First-principles data

[HSE06@PBE] Hf3Si3N8 [#146], neutral N vacancy (VN) (next to 2 Si), 28-atom supercell (remark: doubtful): computed widest gap near the Fermi level = 0.934 eV
[DFT (PBE)] CaTiO2Te [#156], (11-20) surface plane, 5.5 Å thick layer: computed band gap = 0.81 eV